Al(CH3)Cl2* → Al(CH3)Cl* + Cl* on Mo(321) | harmonic transition-state theory on rev-vdW-DF2 (remark: this method missed its lab check on barriers; the saddle is mainly another motion than the bond's breaking; further bonds break past the saddle) | log10 of the forward rate constant in s⁻¹ (200 °C) 12.7 | log10 of the forward rate constant in s⁻¹ (300 °C) 12.7 | log10 of the forward rate constant in s⁻¹ (400 °C) 12.8 | log10 of the backward rate constant in s⁻¹ (300 °C, per site at unit coverages) 7.5 | log10 of the reaction probability per collision from the gas (300 °C) 0.0
reaction Rh(MeCp)(chd)* → Rh(chd)* + (MeCp)* on Rh(111), chd: 1,3-cyclohexadiene | harmonic transition-state theory on RPBE//rev-vdW-DF2 (remark: the path may rise further; only an estimate, as no saddle converged; the reactant is unbound in this method, so this means little) | log10 of the forward rate constant in s⁻¹ (200 °C) 7.6 | log10 of the forward rate constant in s⁻¹ (300 °C) 8.4 | log10 of the forward rate constant in s⁻¹ (400 °C) 8.9
reaction chd* → cyclo[CH2CHCHCHCHCH]* + H* on Ru(0001) precovered with 1.9 (EtCp) per nm², 1.59 nm² cell, chd: 1,3-cyclohexadiene | harmonic transition-state theory on RPBE//rev-vdW-DF2 (remark: may be too fast, as any rise to the separated fragments isn't counted) | log10 of the forward rate constant in s⁻¹ (200 °C) 7.7 | log10 of the forward rate constant in s⁻¹ (300 °C) 8.6 | log10 of the forward rate constant in s⁻¹ (400 °C) 9.2
surface decomposition of SiClI* to SiI* + Cl* on the Si termination of TaSi2(10-12) | harmonic transition-state theory on rev-vdW-DF2 (remark: this method missed its lab check on barriers) | log10 of the forward rate constant in s⁻¹ (200 °C) 8.5 | log10 of the forward rate constant in s⁻¹ (300 °C) 9.2 | log10 of the forward rate constant in s⁻¹ (400 °C) 9.7 | log10 of the backward rate constant in s⁻¹ (300 °C, per site at unit coverages) 3.3
CH2CHCHO* + O* -> CHCHCHO* + OH* on Cu (111) | harmonic transition-state theory on RPBE//rev-vdW-DF2 | log10 of the forward rate constant in s⁻¹ (200 °C, per site at unit coverages) 4.6 | log10 of the forward rate constant in s⁻¹ (300 °C, per site at unit coverages) 6.2 | log10 of the forward rate constant in s⁻¹ (400 °C, per site at unit coverages) 7.2 | log10 of the backward rate constant in s⁻¹ (300 °C, per site at unit coverages) 3.7
H2O* + Cl* → HCl* + OH* on Si-terminated RhSi(011) (MnP-type, b < a < c) | harmonic transition-state theory on optB88-vdW//rev-vdW-DF2 (remark: the same calculation in rev-vdW-DF2 missed its lab check on barriers; a lower minimum lies just before the saddle) | log10 of the forward rate constant in s⁻¹ (200 °C, per site at unit coverages) 8.9 | log10 of the forward rate constant in s⁻¹ (300 °C, per site at unit coverages) 9.5 | log10 of the forward rate constant in s⁻¹ (400 °C, per site at unit coverages) 9.8
reaction W(Cp)* + O* → W* + cyclo[CH(O)CHCHCHCH]* on W(110) | harmonic transition-state theory on RPBE//rev-vdW-DF2 (remark: the saddle is only one stage's, and another may be higher; the barrier may be too low, as DFT didn't follow the whole path; DFT didn't follow the whole path) | log10 of the forward rate constant in s⁻¹ (200 °C, per site at unit coverages) -20.1 | log10 of the forward rate constant in s⁻¹ (300 °C, per site at unit coverages) -14.6 | log10 of the forward rate constant in s⁻¹ (400 °C, per site at unit coverages) -10.8 | log10 of the backward rate constant in s⁻¹ (300 °C, per site at unit coverages) 4.9
decomposition of chemisorbed or physisorbed AlClI2 to surface-bound AlI2 and Cl on Al/Co-terminated CoAl(110) | harmonic transition-state theory on RPBE//rev-vdW-DF2 (remark: an adsorbate has partly split) | log10 of the forward rate constant in s⁻¹ (200 °C) 1.3 | log10 of the forward rate constant in s⁻¹ (300 °C) 3.3 | log10 of the forward rate constant in s⁻¹ (400 °C) 4.8
decomposition of chemisorbed or physisorbed OSiO to surface-bound SiO and O on Al/Ni-terminated NiAl(110) | harmonic transition-state theory on r2SCAN+rVV10//rev-vdW-DF2 (remark: the same calculation in rev-vdW-DF2 missed its lab check on barriers) | log10 of the forward rate constant in s⁻¹ (200 °C) 2.8 | log10 of the forward rate constant in s⁻¹ (300 °C) 4.6 | log10 of the forward rate constant in s⁻¹ (400 °C) 5.9 | log10 of the backward rate constant in s⁻¹ (300 °C, per site at unit coverages) 10.6
IrO* + * → Ir* + O* on Ir(211), with * a surface site | harmonic transition-state theory on rev-vdW-DF2 (remark: this method missed its lab check on barriers; the barrier may be too low, as DFT didn't follow the whole path) | log10 of the forward rate constant in s⁻¹ (200 °C) 0.6 | log10 of the forward rate constant in s⁻¹ (300 °C) 2.7 | log10 of the forward rate constant in s⁻¹ (400 °C) 4.1 | log10 of the backward rate constant in s⁻¹ (300 °C, per site at unit coverages) 3.9
reaction CO* → C* + O* on Si-terminated C54-TiSi2(111) precovered with 13.2 Si per nm², simulation cell of 1.36 nm² in the surface plane | harmonic transition-state theory on rev-vdW-DF2 (remark: this method missed its lab check on clean surfaces' barriers; the surface itself rearranges; the search may have missed a lower arrangement of the layer) | log10 of the forward rate constant in s⁻¹ (200 °C) 8.6 | log10 of the forward rate constant in s⁻¹ (300 °C) 9.4 | log10 of the forward rate constant in s⁻¹ (400 °C) 10.0 | log10 of the backward rate constant in s⁻¹ (300 °C, per site at unit coverages) -2.7 | log10 of the reaction probability per collision from the gas (300 °C) -0.6
Al(CH3)2(ads) + TiCl4(ads) → Al(CH3)2Cl(ads) + TiCl3(ads) on Al-terminated γ-TiAl(110) | harmonic transition-state theory on optB88-vdW//rev-vdW-DF2 (remark: the same calculation in rev-vdW-DF2 missed its lab check on barriers; only an estimate, as no saddle converged) | log10 of the forward rate constant in s⁻¹ (200 °C, per site at unit coverages) 7.9 | log10 of the forward rate constant in s⁻¹ (300 °C, per site at unit coverages) 8.6 | log10 of the forward rate constant in s⁻¹ (400 °C, per site at unit coverages) 9.1 | log10 of the backward rate constant in s⁻¹ (300 °C, per site at unit coverages) 9.7
SiHCl3* → SiHCl2* + Cl* on the Mo/Si-terminated (110) surface of tetragonal MoSi2 | harmonic transition-state theory on r2SCAN+rVV10//rev-vdW-DF2 (remark: the same calculation in rev-vdW-DF2 missed its lab check on barriers) | log10 of the forward rate constant in s⁻¹ (200 °C) 10.5 | log10 of the forward rate constant in s⁻¹ (300 °C) 10.9 | log10 of the forward rate constant in s⁻¹ (400 °C) 11.2 | log10 of the backward rate constant in s⁻¹ (300 °C, per site at unit coverages) 9.9 | log10 of the reaction probability per collision from the gas (300 °C) 0.0